Calculated properties

Task: estimate the ωB97M-V/SMD//B3LYP-D4 with no outer waters result for the aqueous conversion of [Ni(NH3)(H2O)5]³⁺ (octahedral, doublet) to [Ni(NH3)(H2O)5]³⁺ (octahedral, quartet) (remark: not checked against measurements).
Answer: standard Gibbs energy change at 25 °C 65.6 kJ/mol

Task: estimate the r²SCAN-D4/SMD//B3LYP-D4 with no outer waters result for the aqueous conversion of [Pt(C2O4)(OH)2(H2O)2] (octahedral, singlet, ligand bound by 2 carboxyl O) to [Pt(C2HO4)(OH)3(H2O)2] (octahedral, singlet, ligand bound by 1 carboxyl O, protonated at carboxyl O) (balanced by liquid water; ligand, in any protonation state: oxalate) (remark: not checked against measurements).
Answer: standard Gibbs energy change at 25 °C 29.2 kJ/mol

Task: estimate the r²SCAN-D4/SMD//B3LYP-D4 with no outer waters result for the aqueous conversion of [Zn(H2PO4)3(H2O)3]⁻ (octahedral, singlet, ligand bound by 2 phosphoryl O and 1 phosphoryl OH, protonated at coordinated phosphoryl O and phosphoryl O ×5) to [Zn(H2PO4)3(H2O)2]⁻ (trigonal bipyramidal, singlet, ligand bound by 3 phosphoryl O, protonated at phosphoryl O ×6) (balanced by liquid water; ligand, in any protonation state: phosphate) (remark: not checked against measurements).
Answer: standard Gibbs energy change at 25 °C 7.8 kJ/mol

Q: What does ωB97M-V/SMD//B3LYP-D4 with no outer waters give for the aqueous conversion of [La(SO4)(OH)(H2O)6] (distorted dodecahedral, singlet, ligand bound by 1 sulfuryl O) to [La(SO4)(OH)(H2O)3] (octahedral, singlet, ligand bound by 2 sulfuryl O) (balanced by liquid water; ligand, in any protonation state: sulfate) (remark: not checked against measurements)?
A: The standard Gibbs energy change at 25 °C is -4.4 kJ/mol.